First-principles data

| Compound | Space group | Functional | Enthalpy of formation [eV/atom] |
|---|---|---|---|
| Al3Zr3Si2C4 | No. 164 | r²SCAN+SOC | -0.32 |
| NbTiC | No. 160 | SOGGA | -0.60 |
| ordered Cs0.5Na2.5Bi | No. 156 | DFT (r2SCAN) | -0.48 |
| AlBaLiSb2 | No. 119 | DFT (r2SCAN) | -0.84 |
| Ta3Pd2 | I4/mmm | SevenNet-0 (machine-learned potential) | -0.31 |
| Al3Cd3Sb3S2O | No. 8 | DFT (r2SCAN) | -0.67 |
| ordered Ca2SiSe0.5S3.5 | No. 6 | DFT (PBEsol) | -1.53 |
| Sc3Sb2Se | No. 164 | DFT (r2SCAN) | -1.36 |